Compound & Space group & System & Method & Result \\
\hline
tetragonal Mg$_{2}$Sc$_{2}$Ni & I4/mmm, #139 & +1% biaxial strain in the (001) plane & OFR2 & density of states N(E) averaged over approximately E$_{F}$ ± 0.2 eV 0.518 states/eV per atom; total energy per atom referenced to zero strain 1.166 meV/atom; mean in-plane stress σ$_{∥}$ (positive = tensile) 1.061 GPa \\
trigonal NiCo$_{2}$Si$_{2}$ & P3m1, #156 & - & DFT (LDA) & density of states N(E) averaged over approximately E$_{F}$ ± 0.2 eV 0.726 states/eV per atom \\